Relaxed structures from a DFT study of these cases:
- a layer of atomic N on the ferromagnetic Ni(111) surface; 4.2 N atoms/nm²
- subsurface interstitial N under the ferromagnetic Ni(111) surface
- inward diffusion of N at the ferromagnetic Ni(111) surface
- outward diffusion of N at the ferromagnetic Ni(111) surface
- the transition state for diffusion of N into the ferromagnetic Ni(111) surface

They can include metastable forms, forms that only their symmetry keeps from distorting, and reference structures, such as a clean host or a free molecule. Many lattices were held, and may come from another functional. Learned potentials proposed many of the starting structures, and made any amorphous part.

A slab (2 N and 54 Ni atoms, net moment 28.2 μB), relaxed in rev-vdW-DF2 with the first 18 atoms held:
56
Lattice="7.4071 0 0 -3.7035 6.4147 0 0 0 23.6" pbc="T T F"
Ni 0 1.425 5.5
Ni 2.469 1.425 5.5
Ni 4.938 1.425 5.5
Ni -1.234 3.564 5.5
Ni 1.234 3.564 5.5
Ni 3.703 3.564 5.5
Ni -2.469 5.702 5.5
Ni 0 5.702 5.5
Ni 2.469 5.702 5.5
Ni 1.234 0.713 7.516
Ni 3.704 0.713 7.516
Ni 6.172 0.713 7.516
Ni 0 2.851 7.516
Ni 2.469 2.851 7.516
Ni 4.938 2.851 7.516
Ni -1.234 4.989 7.516
Ni 1.234 4.989 7.516
Ni 3.704 4.989 7.516
Ni 2.471 0 9.532
Ni 4.938 -0.001 9.532
Ni 7.406 0 9.532
Ni -1.234 2.138 9.532
Ni 1.235 2.14 9.532
Ni 3.704 2.138 9.531
Ni -2.469 4.277 9.532
Ni 0.001 4.277 9.532
Ni 2.469 4.277 9.532
Ni -0.002 1.428 11.547
Ni 2.473 1.428 11.547
Ni 4.939 1.424 11.548
Ni -1.232 3.565 11.549
Ni 3.703 3.565 11.548
Ni -2.468 5.699 11.547
Ni 1.235 3.56 11.552
Ni -0.003 5.704 11.552
Ni 2.473 5.704 11.552
Ni 1.236 0.714 13.523
Ni 4.94 2.852 13.542
Ni 1.236 4.99 13.535
Ni 3.703 0.709 13.577
Ni 6.176 0.709 13.577
Ni 0.007 2.852 13.577
Ni 2.465 2.852 13.577
Ni -1.23 4.995 13.577
Ni 3.702 4.994 13.577
Ni 3.743 2.161 15.538
Ni 6.139 2.161 15.538
Ni 4.94 4.236 15.538
Ni 4.94 0.041 15.644
Ni 1.237 2.158 15.63
Ni -0.032 4.258 15.644
Ni 2.505 4.259 15.644
Ni -1.217 6.408 15.63
Ni 3.691 6.408 15.63
N 1.237 0.715 16.617
N 1.237 4.991 16.606

A slab (2 N and 54 Ni atoms, net moment 28.1 μB), relaxed in rev-vdW-DF2 with the first 18 atoms held:
56
Lattice="7.4071 0 0 -3.7035 6.4147 0 0 0 23.6" pbc="T T F"
Ni 0 1.425 5.5
Ni 2.469 1.425 5.5
Ni 4.938 1.425 5.5
Ni -1.234 3.564 5.5
Ni 1.234 3.564 5.5
Ni 3.703 3.564 5.5
Ni -2.469 5.702 5.5
Ni 0 5.702 5.5
Ni 2.469 5.702 5.5
Ni 1.234 0.713 7.516
Ni 3.704 0.713 7.516
Ni 6.172 0.713 7.516
Ni 0 2.851 7.516
Ni 2.469 2.851 7.516
Ni 4.938 2.851 7.516
Ni -1.234 4.989 7.516
Ni 1.234 4.989 7.516
Ni 3.704 4.989 7.516
Ni 2.47 0 9.533
Ni 7.405 -0.001 9.532
Ni -1.235 2.138 9.531
Ni 1.235 2.139 9.533
Ni 3.702 2.139 9.531
Ni 0.001 4.277 9.533
Ni 2.468 4.276 9.534
Ni 4.937 4.275 9.532
Ni 1.234 6.414 9.531
Ni 0.002 1.424 11.546
Ni 4.941 1.427 11.544
Ni -1.235 3.567 11.546
Ni -2.47 5.702 11.544
Ni 2.465 1.426 11.551
Ni 1.234 3.564 11.555
Ni 3.702 3.564 11.554
Ni -0.002 5.698 11.551
Ni 2.469 5.701 11.554
Ni 3.7 0.711 13.529
Ni 0.001 2.852 13.545
Ni 1.24 0.713 13.577
Ni 6.173 0.708 13.557
Ni 2.468 2.847 13.572
Ni 4.933 2.855 13.557
Ni -1.232 4.994 13.578
Ni 1.23 4.991 13.572
Ni 3.696 4.985 13.571
Ni 6.168 2.136 15.514
Ni 4.934 4.281 15.548
Ni 3.705 6.41 15.547
Ni 4.979 0.013 15.622
Ni 1.201 2.124 15.645
Ni 3.736 2.166 15.623
Ni -0.03 4.255 15.645
Ni -1.267 6.396 15.646
Ni 2.49 4.289 15.672
N 3.707 0.714 16.602
N 1.231 3.562 16.651

A slab (2 N and 54 Ni atoms, net moment 28.3 μB), relaxed in rev-vdW-DF2 with the first 18 atoms held:
56
Lattice="7.4071 0 0 -3.7035 6.4147 0 0 0 23.6" pbc="T T F"
Ni 0 1.425 5.5
Ni 2.469 1.425 5.5
Ni 4.938 1.425 5.5
Ni -1.234 3.564 5.5
Ni 1.234 3.564 5.5
Ni 3.703 3.564 5.5
Ni -2.469 5.702 5.5
Ni 0 5.702 5.5
Ni 2.469 5.702 5.5
Ni 1.234 0.713 7.516
Ni 3.704 0.713 7.516
Ni 6.172 0.713 7.516
Ni 0 2.851 7.516
Ni 2.469 2.851 7.516
Ni 4.938 2.851 7.516
Ni -1.234 4.989 7.516
Ni 1.234 4.989 7.516
Ni 3.704 4.989 7.516
Ni -0.001 0 9.533
Ni 2.47 0 9.533
Ni -1.233 2.14 9.531
Ni 1.234 2.139 9.533
Ni 3.701 2.139 9.531
Ni -2.469 4.275 9.533
Ni 0.001 4.276 9.533
Ni 2.468 4.276 9.533
Ni 1.234 6.412 9.531
Ni 4.938 1.425 11.536
Ni -2.469 5.702 11.544
Ni 0 1.425 11.554
Ni 2.468 1.425 11.554
Ni -1.235 3.564 11.554
Ni 1.234 3.564 11.556
Ni 3.704 3.564 11.554
Ni -0.001 5.702 11.554
Ni 2.469 5.702 11.554
Ni 1.235 0.714 13.57
Ni 3.696 0.708 13.56
Ni 6.18 0.708 13.56
Ni -0.001 2.85 13.565
Ni 2.47 2.85 13.565
Ni 4.938 2.86 13.56
Ni -1.233 4.988 13.57
Ni 1.234 4.989 13.565
Ni 3.703 4.988 13.57
Ni 4.939 0.041 15.533
Ni 3.74 2.116 15.533
Ni 6.137 2.116 15.533
Ni 2.493 0.012 15.648
Ni 7.385 0.012 15.648
Ni 1.235 2.136 15.649
Ni 4.939 4.248 15.648
Ni 0 4.276 15.649
Ni 2.471 4.276 15.649
N -2.468 5.701 16.638
N 1.235 3.563 16.664

A slab (2 N and 54 Ni atoms, net moment 27 μB), relaxed in rev-vdW-DF2 with the first 18 atoms held:
56
Lattice="7.4071 0 0 -3.7035 6.4147 0 0 0 23.6" pbc="T T F"
Ni 0 1.425 5.5
Ni 2.469 1.425 5.5
Ni 4.938 1.425 5.5
Ni -1.234 3.564 5.5
Ni 1.234 3.564 5.5
Ni 3.703 3.564 5.5
Ni -2.469 5.702 5.5
Ni 0 5.702 5.5
Ni 2.469 5.702 5.5
Ni 1.234 0.713 7.516
Ni 3.704 0.713 7.516
Ni 6.172 0.713 7.516
Ni 0 2.851 7.516
Ni 2.469 2.851 7.516
Ni 4.938 2.851 7.516
Ni -1.234 4.989 7.516
Ni 1.234 4.989 7.516
Ni 3.704 4.989 7.516
Ni 2.472 0.001 9.53
Ni 7.405 0.001 9.53
Ni -1.232 2.139 9.528
Ni 1.235 2.14 9.537
Ni 3.702 2.139 9.528
Ni 0.002 4.275 9.537
Ni 2.467 4.275 9.537
Ni 4.938 4.273 9.53
Ni 1.235 6.412 9.528
Ni 4.938 1.425 11.528
Ni -2.468 5.701 11.516
Ni -0.002 1.427 11.551
Ni 2.472 1.427 11.551
Ni -1.234 3.561 11.551
Ni 1.235 3.563 11.569
Ni 3.704 3.561 11.551
Ni 0.003 5.703 11.551
Ni 2.467 5.703 11.551
Ni 3.723 0.723 13.547
Ni 6.154 0.723 13.547
Ni 4.939 2.829 13.547
Ni 1.235 0.753 13.573
Ni 0.004 2.853 13.589
Ni 2.466 2.853 13.589
Ni -1.198 4.968 13.573
Ni 1.235 4.984 13.589
Ni 3.669 4.968 13.573
N -2.468 5.701 14.746
Ni 4.938 0.028 15.548
Ni 3.729 2.124 15.548
Ni 6.148 2.124 15.548
Ni 7.321 0.049 15.716
Ni 2.555 0.05 15.717
Ni 1.235 2.14 15.727
Ni 4.938 4.177 15.717
Ni 0.001 4.276 15.728
Ni 2.468 4.275 15.728
N 1.235 3.563 16.739

A slab (2 N and 54 Ni atoms, net moment 27.5 μB), relaxed in rev-vdW-DF2 with the first 18 atoms held:
56
Lattice="7.4071 0 0 -3.7035 6.4147 0 0 0 23.6" pbc="T T F"
Ni 0 1.425 5.5
Ni 2.469 1.425 5.5
Ni 4.938 1.425 5.5
Ni -1.234 3.564 5.5
Ni 1.234 3.564 5.5
Ni 3.703 3.564 5.5
Ni -2.469 5.702 5.5
Ni 0 5.702 5.5
Ni 2.469 5.702 5.5
Ni 1.234 0.713 7.516
Ni 3.704 0.713 7.516
Ni 6.172 0.713 7.516
Ni 0 2.851 7.516
Ni 2.469 2.851 7.516
Ni 4.938 2.851 7.516
Ni -1.234 4.989 7.516
Ni 1.234 4.989 7.516
Ni 3.704 4.989 7.516
Ni -0.001 0 9.535
Ni 2.47 0 9.535
Ni -1.232 2.14 9.528
Ni 1.235 2.139 9.532
Ni 3.701 2.14 9.528
Ni -2.469 4.276 9.535
Ni 0 4.276 9.532
Ni 2.468 4.276 9.532
Ni 1.234 6.412 9.528
Ni 4.938 1.426 11.516
Ni 0.004 1.428 11.551
Ni 2.464 1.428 11.551
Ni -1.231 3.567 11.551
Ni 1.234 3.564 11.55
Ni 3.699 3.567 11.551
Ni -2.469 5.702 11.554
Ni -0.001 5.697 11.551
Ni 2.469 5.697 11.551
Ni 1.234 0.718 13.591
Ni 3.667 0.693 13.554
Ni 6.209 0.692 13.553
Ni 0.023 2.865 13.57
Ni 2.445 2.865 13.57
Ni 4.937 2.893 13.554
Ni -1.23 4.987 13.592
Ni 1.234 4.963 13.57
Ni 3.699 4.987 13.591
N 4.938 1.426 14.723
Ni -2.469 4.319 15.599
Ni -3.666 6.393 15.599
Ni -1.272 6.394 15.599
Ni 1.235 2.105 15.677
Ni -1.182 2.168 15.727
Ni 3.652 2.168 15.727
Ni -0.029 4.293 15.676
Ni 2.498 4.294 15.677
Ni 1.235 6.355 15.727
N 1.235 3.564 16.668

A slab (2 N and 54 Ni atoms, net moment 27.8 μB), relaxed in rev-vdW-DF2 with the first 18 atoms held:
56
Lattice="7.4071 0 0 -3.7035 6.4147 0 0 0 23.6" pbc="T T F"
Ni 0 1.425 5.5
Ni 2.469 1.425 5.5
Ni 4.938 1.425 5.5
Ni -1.234 3.564 5.5
Ni 1.234 3.564 5.5
Ni 3.703 3.564 5.5
Ni -2.469 5.702 5.5
Ni 0 5.702 5.5
Ni 2.469 5.702 5.5
Ni 1.234 0.713 7.516
Ni 3.704 0.713 7.516
Ni 6.172 0.713 7.516
Ni 0 2.851 7.516
Ni 2.469 2.851 7.516
Ni 4.938 2.851 7.516
Ni -1.234 4.989 7.516
Ni 1.234 4.989 7.516
Ni 3.704 4.989 7.516
Ni 2.471 0 9.536
Ni -1.235 2.139 9.529
Ni 1.236 2.14 9.531
Ni 3.703 2.139 9.527
Ni -2.468 4.276 9.531
Ni 0 4.276 9.537
Ni 2.467 4.276 9.53
Ni 1.233 6.413 9.533
Ni 3.703 6.413 9.531
Ni 0.001 1.428 11.522
Ni 2.472 1.429 11.55
Ni 4.933 1.428 11.542
Ni 3.703 3.567 11.539
Ni -2.468 5.703 11.546
Ni -1.236 3.565 11.553
Ni 1.236 3.566 11.557
Ni -0.001 5.7 11.564
Ni 2.47 5.695 11.55
Ni 6.141 0.687 13.548
Ni 1.274 0.698 13.574
Ni 3.7 0.705 13.574
Ni 0.004 2.885 13.587
Ni 2.489 2.869 13.563
Ni 4.913 2.862 13.551
Ni -1.232 4.981 13.589
Ni 1.237 4.984 13.589
Ni 3.7 4.96 13.57
N -0.013 1.396 14.741
Ni 4.892 -0.001 15.591
Ni 3.715 2.092 15.555
Ni 4.933 4.264 15.56
Ni -1.206 6.376 15.6
Ni 6.065 2.167 15.696
Ni -0.04 4.304 15.734
Ni 2.5 4.271 15.682
Ni 3.705 6.3 15.722
Ni 1.295 2.139 15.823
N 1.244 3.666 16.735

A slab (2 N and 54 Ni atoms, net moment 27.9 μB), relaxed in rev-vdW-DF2 with the first 18 atoms held:
56
Lattice="7.4071 0 0 -3.7035 6.4147 0 0 0 23.6" pbc="T T F"
Ni 0 1.425 5.5
Ni 2.469 1.425 5.5
Ni 4.938 1.425 5.5
Ni -1.234 3.564 5.5
Ni 1.234 3.564 5.5
Ni 3.703 3.564 5.5
Ni -2.469 5.702 5.5
Ni 0 5.702 5.5
Ni 2.469 5.702 5.5
Ni 1.234 0.713 7.516
Ni 3.704 0.713 7.516
Ni 6.172 0.713 7.516
Ni 0 2.851 7.516
Ni 2.469 2.851 7.516
Ni 4.938 2.851 7.516
Ni -1.234 4.989 7.516
Ni 1.234 4.989 7.516
Ni 3.704 4.989 7.516
Ni 0.005 0.004 9.533
Ni 2.47 0.001 9.529
Ni 4.932 0.003 9.532
Ni 1.235 2.132 9.533
Ni 3.703 2.132 9.532
Ni -2.463 4.279 9.533
Ni -0.005 4.28 9.533
Ni 2.47 4.277 9.497
Ni -1.233 2.139 9.551
Ni 1.18 3.533 11.529
Ni 3.752 3.533 11.534
Ni 2.466 5.76 11.534
Ni 0.002 1.424 11.587
Ni 2.467 1.394 11.563
Ni 4.937 1.426 11.581
Ni -1.236 3.567 11.587
Ni -2.444 5.717 11.553
Ni -0.029 5.717 11.563
N 2.462 4.273 12.619
Ni 1.231 0.719 13.616
Ni 3.705 0.715 13.601
Ni 6.179 0.744 13.638
Ni -0.027 2.836 13.645
Ni 4.967 2.842 13.638
Ni -1.231 4.984 13.616
Ni 2.463 2.792 13.693
Ni 1.179 5.015 13.693
Ni 3.751 5.017 13.686
Ni 0.015 0.02 15.639
Ni 2.482 0.008 15.59
Ni 4.952 0.054 15.636
Ni 3.756 2.126 15.636
Ni 6.154 2.129 15.639
Ni -2.444 4.28 15.639
Ni 1.24 2.114 15.759
Ni -0.019 4.295 15.76
Ni 2.519 4.307 15.813
N 1.24 3.567 16.746

A slab (2 N and 54 Ni atoms, net moment 27.6 μB), relaxed in rev-vdW-DF2 with the first 18 atoms held:
56
Lattice="7.4071 0 0 -3.7035 6.4147 0 0 0 23.6" pbc="T T F"
Ni 0 1.425 5.5
Ni 2.469 1.425 5.5
Ni 4.938 1.425 5.5
Ni -1.234 3.564 5.5
Ni 1.234 3.564 5.5
Ni 3.703 3.564 5.5
Ni -2.469 5.702 5.5
Ni 0 5.702 5.5
Ni 2.469 5.702 5.5
Ni 1.234 0.713 7.516
Ni 3.704 0.713 7.516
Ni 6.172 0.713 7.516
Ni 0 2.851 7.516
Ni 2.469 2.851 7.516
Ni 4.938 2.851 7.516
Ni -1.234 4.989 7.516
Ni 1.234 4.989 7.516
Ni 3.704 4.989 7.516
Ni 0.001 0 9.496
Ni 2.477 0.004 9.532
Ni 4.933 0.002 9.531
Ni 1.241 2.143 9.534
Ni 3.703 2.138 9.527
Ni 6.168 2.142 9.531
Ni 2.468 4.269 9.534
Ni 4.939 4.267 9.532
Ni 0 4.276 9.554
Ni 0 1.487 11.531
Ni -2.413 5.67 11.528
Ni 2.416 5.671 11.531
Ni 2.496 1.441 11.56
Ni 4.91 1.442 11.557
Ni 3.704 3.533 11.56
Ni -1.235 3.563 11.59
Ni 1.235 3.563 11.593
Ni 0.001 5.703 11.59
N -3.698 6.411 12.602
Ni 3.699 0.708 13.603
Ni 0.001 2.887 13.648
Ni 2.459 2.857 13.608
Ni 4.94 2.858 13.603
Ni 1.204 4.97 13.648
Ni 1.286 0.744 13.686
Ni 6.127 0.739 13.674
Ni 3.702 4.929 13.686
Ni -1.202 4.971 13.657
Ni 4.926 0.035 15.634
Ni 3.728 2.124 15.582
Ni 6.136 2.131 15.634
Ni -2.461 4.276 15.643
Ni -1.23 6.408 15.643
Ni 0 0 15.706
Ni 1.229 2.11 15.75
Ni -0.024 4.29 15.768
Ni 2.491 4.295 15.75
N 1.242 3.56 16.738

A slab (2 N and 54 Ni atoms, net moment 28.3 μB), relaxed in rev-vdW-DF2 with the first 18 atoms held:
56
Lattice="7.4071 0 0 -3.7035 6.4147 0 0 0 23.6" pbc="T T F"
Ni 0 1.425 5.5
Ni 2.469 1.425 5.5
Ni 4.938 1.425 5.5
Ni -1.234 3.564 5.5
Ni 1.234 3.564 5.5
Ni 3.703 3.564 5.5
Ni -2.469 5.702 5.5
Ni 0 5.702 5.5
Ni 2.469 5.702 5.5
Ni 1.234 0.713 7.516
Ni 3.704 0.713 7.516
Ni 6.172 0.713 7.516
Ni 0 2.851 7.516
Ni 2.469 2.851 7.516
Ni 4.938 2.851 7.516
Ni -1.234 4.989 7.516
Ni 1.234 4.989 7.516
Ni 3.704 4.989 7.516
Ni 4.938 0 9.535
Ni -1.235 2.139 9.531
Ni 1.236 2.14 9.53
Ni 3.705 2.138 9.531
Ni -2.468 4.276 9.53
Ni 0 4.277 9.535
Ni 2.468 4.277 9.532
Ni -1.232 6.414 9.533
Ni 3.703 6.413 9.53
Ni -0.001 1.428 11.525
Ni 2.473 1.429 11.545
Ni 3.703 3.566 11.542
Ni -2.468 5.7 11.544
Ni 4.937 1.427 11.554
Ni -1.235 3.566 11.553
Ni 1.238 3.562 11.552
Ni -0.002 5.704 11.559
Ni 2.474 5.702 11.552
Ni 1.265 0.698 13.553
Ni 3.708 0.709 13.589
Ni 6.137 0.69 13.585
Ni 0.004 2.895 13.586
Ni 2.492 2.869 13.569
Ni 4.917 2.865 13.556
Ni -1.227 4.991 13.587
Ni 1.238 4.991 13.555
Ni 3.703 4.966 13.569
N 0 1.429 14.756
Ni 3.718 2.129 15.566
Ni -2.451 4.27 15.565
Ni -1.216 6.406 15.585
Ni 4.907 0.024 15.708
Ni 1.339 2.141 15.73
Ni 6.09 2.187 15.731
Ni 2.525 4.245 15.65
Ni -0.031 4.294 15.704
Ni 3.754 6.325 15.73
N 1.287 4.963 16.65

A slab (2 N and 54 Ni atoms, net moment 28.3 μB), relaxed in rev-vdW-DF2 with the first 18 atoms held:
56
Lattice="7.4071 0 0 -3.7035 6.4147 0 0 0 23.6" pbc="T T F"
Ni 0 1.425 5.5
Ni 2.469 1.425 5.5
Ni 4.938 1.425 5.5
Ni -1.234 3.564 5.5
Ni 1.234 3.564 5.5
Ni 3.703 3.564 5.5
Ni -2.469 5.702 5.5
Ni 0 5.702 5.5
Ni 2.469 5.702 5.5
Ni 1.234 0.713 7.516
Ni 3.704 0.713 7.516
Ni 6.172 0.713 7.516
Ni 0 2.851 7.516
Ni 2.469 2.851 7.516
Ni 4.938 2.851 7.516
Ni -1.234 4.989 7.516
Ni 1.234 4.989 7.516
Ni 3.704 4.989 7.516
Ni -0.002 0.005 9.532
Ni 2.471 0 9.533
Ni 4.937 0.001 9.529
Ni 1.234 2.135 9.541
Ni 3.7 2.133 9.535
Ni 6.171 2.138 9.539
Ni -2.469 4.281 9.53
Ni 0.001 4.277 9.528
Ni 2.47 4.276 9.522
Ni -1.245 3.584 11.538
Ni 1.241 3.562 11.537
Ni 3.71 3.564 11.527
Ni -0.003 5.707 11.549
Ni 2.47 5.705 11.533
Ni -0.007 1.428 11.574
Ni 2.459 1.409 11.575
Ni 4.929 1.425 11.559
Ni -2.475 5.734 11.55
Ni 2.501 2.823 13.528
Ni -0.011 2.911 13.516
Ni 1.246 4.977 13.531
Ni 3.72 4.97 13.511
Ni 3.71 0.685 13.614
Ni 6.124 0.669 13.572
Ni 4.967 2.831 13.562
Ni -1.262 5.045 13.558
Ni 1.173 0.819 13.708
Ni 2.63 4.112 15.476
Ni 4.998 4.151 15.546
Ni -0.124 4.294 15.535
Ni 2.421 0.108 15.648
N 0.904 1.196 15.6
Ni -0.989 1.996 15.555
Ni 3.913 2.039 15.585
Ni 3.652 6.145 15.614
Ni 1.247 6.225 15.772
Ni 1.304 2.608 16.58
N 1.291 4.506 16.576

A slab (2 N and 54 Ni atoms, net moment 28.5 μB), relaxed in rev-vdW-DF2 with the first 18 atoms held:
56
Lattice="7.4071 0 0 -3.7035 6.4147 0 0 0 23.6" pbc="T T F"
Ni 0 1.425 5.5
Ni 2.469 1.425 5.5
Ni 4.938 1.425 5.5
Ni -1.234 3.564 5.5
Ni 1.234 3.564 5.5
Ni 3.703 3.564 5.5
Ni -2.469 5.702 5.5
Ni 0 5.702 5.5
Ni 2.469 5.702 5.5
Ni 1.234 0.713 7.516
Ni 3.704 0.713 7.516
Ni 6.172 0.713 7.516
Ni 0 2.851 7.516
Ni 2.469 2.851 7.516
Ni 4.938 2.851 7.516
Ni -1.234 4.989 7.516
Ni 1.234 4.989 7.516
Ni 3.704 4.989 7.516
Ni 1.234 2.137 9.497
Ni 3.709 2.141 9.532
Ni 6.167 2.141 9.532
Ni -0.006 4.279 9.533
Ni 2.474 4.279 9.533
Ni 4.938 4.275 9.528
Ni -1.233 6.408 9.533
Ni 3.702 6.408 9.533
Ni 1.234 6.413 9.55
Ni -0.052 1.399 11.533
Ni 2.52 1.399 11.533
Ni 1.234 3.626 11.529
Ni 4.937 1.426 11.582
Ni -1.262 3.581 11.563
Ni 3.73 3.581 11.563
Ni -2.469 5.673 11.552
Ni -0.003 5.701 11.588
Ni 2.471 5.701 11.588
N 1.233 2.146 12.615
Ni 3.725 0.692 13.64
Ni 6.149 0.692 13.64
Ni 4.937 2.848 13.601
Ni -1.229 4.989 13.615
Ni 1.234 5.02 13.646
Ni 3.696 4.989 13.615
Ni 1.233 0.657 13.683
Ni -0.05 2.884 13.692
Ni 2.517 2.885 13.692
Ni 4.936 0.02 15.64
Ni 3.739 2.098 15.637
Ni 6.132 2.098 15.637
Ni 4.937 4.26 15.588
Ni -1.226 6.389 15.639
Ni 3.692 6.39 15.639
Ni 1.232 2.078 15.815
Ni -0.025 4.281 15.76
Ni 2.491 4.282 15.76
N 1.233 3.555 16.749

A slab (2 N and 54 Ni atoms, net moment 28.5 μB), relaxed in rev-vdW-DF2 with the first 18 atoms held:
56
Lattice="7.4071 0 0 -3.7035 6.4147 0 0 0 23.6" pbc="T T F"
Ni 0 1.425 5.5
Ni 2.469 1.425 5.5
Ni 4.938 1.425 5.5
Ni -1.234 3.564 5.5
Ni 1.234 3.564 5.5
Ni 3.703 3.564 5.5
Ni -2.469 5.702 5.5
Ni 0 5.702 5.5
Ni 2.469 5.702 5.5
Ni 1.234 0.713 7.516
Ni 3.704 0.713 7.516
Ni 6.172 0.713 7.516
Ni 0 2.851 7.516
Ni 2.469 2.851 7.516
Ni 4.938 2.851 7.516
Ni -1.234 4.989 7.516
Ni 1.234 4.989 7.516
Ni 3.704 4.989 7.516
Ni 2.47 0.002 9.532
Ni 4.937 0.001 9.527
Ni 7.405 0.001 9.533
Ni -1.233 2.135 9.536
Ni 1.234 2.134 9.542
Ni 3.701 2.135 9.535
Ni -2.47 4.278 9.53
Ni 0 4.275 9.526
Ni 2.467 4.275 9.526
Ni -1.24 3.569 11.534
Ni 1.233 3.56 11.543
Ni 3.707 3.569 11.534
Ni -2.47 5.73 11.547
Ni -0.002 5.707 11.539
Ni 2.468 5.707 11.539
Ni 0.001 1.419 11.575
Ni 2.466 1.418 11.575
Ni 4.937 1.425 11.555
Ni -0.02 2.856 13.543
Ni 2.486 2.856 13.542
Ni -1.25 5 13.522
Ni 1.233 4.979 13.532
Ni 3.716 5 13.522
Ni 3.732 0.684 13.59
Ni 6.141 0.684 13.59
Ni 4.937 2.84 13.553
Ni 1.233 0.8 13.698
Ni -0.14 4.208 15.507
Ni 2.606 4.208 15.507
Ni 4.937 4.179 15.537
N 1.234 1.105 15.571
Ni 3.747 2.053 15.573
Ni 6.124 2.054 15.573
Ni -1.185 6.318 15.61
Ni 3.651 6.319 15.61
Ni 1.232 6.222 15.801
Ni 1.234 2.586 16.485
N 1.233 4.496 16.587

A slab (2 N and 54 Ni atoms, net moment 28.4 μB), relaxed in rev-vdW-DF2 with the first 18 atoms held:
56
Lattice="7.4071 0 0 -3.7035 6.4147 0 0 0 23.6" pbc="T T F"
Ni 0 1.425 5.5
Ni 2.469 1.425 5.5
Ni 4.938 1.425 5.5
Ni -1.234 3.564 5.5
Ni 1.234 3.564 5.5
Ni 3.703 3.564 5.5
Ni -2.469 5.702 5.5
Ni 0 5.702 5.5
Ni 2.469 5.702 5.5
Ni 1.234 0.713 7.516
Ni 3.704 0.713 7.516
Ni 6.172 0.713 7.516
Ni 0 2.851 7.516
Ni 2.469 2.851 7.516
Ni 4.938 2.851 7.516
Ni -1.234 4.989 7.516
Ni 1.234 4.989 7.516
Ni 3.704 4.989 7.516
Ni 4.939 0.002 9.531
Ni -1.232 2.143 9.526
Ni 1.236 2.147 9.532
Ni 3.703 2.143 9.525
Ni 4.939 4.257 9.526
Ni -1.23 6.413 9.523
Ni 3.701 6.413 9.523
Ni 0.004 4.275 9.552
Ni 2.466 4.274 9.552
Ni -0.011 1.439 11.517
Ni 2.484 1.44 11.517
Ni 4.94 1.449 11.536
Ni -2.467 5.669 11.488
Ni -1.219 3.557 11.585
Ni 1.236 3.559 11.617
Ni 3.692 3.557 11.585
Ni 0.003 5.71 11.556
Ni 2.47 5.71 11.556
Ni 1.237 0.651 13.375
Ni 3.745 0.753 13.543
Ni 6.135 0.753 13.543
Ni 4.941 2.896 13.603
Ni -1.212 4.997 13.561
Ni 1.237 5.032 13.591
Ni 3.686 4.997 13.56
Ni 0.034 2.847 13.731
Ni 2.442 2.848 13.728
N 1.231 1.557 14.928
Ni 0.009 0.272 15.535
Ni 2.462 0.275 15.534
Ni 4.939 0.231 15.602
Ni -2.467 4.483 15.558
Ni -1.301 2.349 15.671
Ni 3.774 2.349 15.67
Ni -0.081 4.573 15.7
Ni 2.553 4.573 15.699
Ni 1.24 2.568 16.393
N 1.237 4.289 16.809

A slab (2 N and 54 Ni atoms, net moment 27.9 μB), relaxed in rev-vdW-DF2 with the first 18 atoms held:
56
Lattice="7.4071 0 0 -3.7035 6.4147 0 0 0 23.6" pbc="T T F"
Ni 0 1.425 5.5
Ni 2.469 1.425 5.5
Ni 4.938 1.425 5.5
Ni -1.234 3.564 5.5
Ni 1.234 3.564 5.5
Ni 3.703 3.564 5.5
Ni -2.469 5.702 5.5
Ni 0 5.702 5.5
Ni 2.469 5.702 5.5
Ni 1.234 0.713 7.516
Ni 3.704 0.713 7.516
Ni 6.172 0.713 7.516
Ni 0 2.851 7.516
Ni 2.469 2.851 7.516
Ni 4.938 2.851 7.516
Ni -1.234 4.989 7.516
Ni 1.234 4.989 7.516
Ni 3.704 4.989 7.516
Ni -1.234 2.139 9.496
Ni 1.241 2.142 9.533
Ni 3.698 2.142 9.532
Ni 0.007 4.28 9.533
Ni 2.468 4.276 9.531
Ni 4.931 4.279 9.531
Ni 1.235 6.408 9.532
Ni 3.703 6.407 9.531
Ni 2.471 0.001 9.553
Ni 0.058 1.393 11.528
Ni 4.887 1.395 11.53
Ni -1.233 3.628 11.528
Ni 2.471 1.427 11.589
Ni 1.26 3.578 11.569
Ni 3.676 3.582 11.562
Ni -2.469 5.701 11.577
Ni 0.002 5.701 11.589
Ni 2.471 5.669 11.562
N -1.224 2.143 12.6
Ni 3.671 0.693 13.639
Ni 2.465 2.847 13.611
Ni 1.23 4.986 13.611
Ni 3.703 4.987 13.62
Ni 1.261 0.698 13.652
Ni 6.178 0.652 13.671
Ni 0.044 2.874 13.703
Ni 4.889 2.883 13.67
Ni -1.233 5.017 13.652
Ni 4.922 0.027 15.632
Ni 3.721 2.107 15.632
Ni -2.472 4.281 15.642
Ni -1.242 6.408 15.644
Ni 3.708 6.406 15.642
Ni 6.129 2.111 15.707
Ni 2.49 4.286 15.708
Ni 1.233 2.101 15.76
Ni -0.03 4.29 15.761
N 1.248 3.569 16.723
